K2SiBr6 [I4/m, No. 87] by PET-OMat-S+D3(BJ) (machine-learned potential) => volume 29.7 Å³/atom
Nb3CoNi2Si3 [P3m1, No. 156], +1% (0001) biaxial strain, out-of-plane dimension fixed by DFT-PBEsol => energy relative to the unstrained cell 3.242 meV/atom, mean in-plane stress, positive in tension 3.808 GPa
zeta-V4C3 by HSE12+SOC => density of states within about 0.2 eV of the Fermi level 0.289 states/eV per atom
Mn5Ni6Al [Immm, No. 71] by DFT-r2SCAN => volume 12.3 Å³/atom
cubic Mg2Ge by MN12-SX => calculated smallest direct gap 1.149 eV [lab value: smallest direct gap = 1.6 eV (fluorite, Γ15 to Γ1 transition, from optical spectra)]
Co4Au5 [I4/mmm, No. 139] by EAM (force field) (remark: doubtful: it relaxed to a cell whose proportions differ from the given one's by over 8%) => shear modulus (Hill average) 45.34 GPa, Young's modulus (Hill average) 125.4 GPa, elastic constant C11 250.4 GPa, elastic constant C12 124.2 GPa, elastic constant C13 163.0 GPa, elastic constant C33 202.3 GPa
YNi2TaO6 [R3, No. 146] by DFT-PBEsol => magnetic moment 0.00 μB/atom
ordered YP0.8Sb0.2 [R-3m, No. 166], -4.5% equibiaxial strain in (10-10) by DFT-HSE06 => calculated band gap 0.00 eV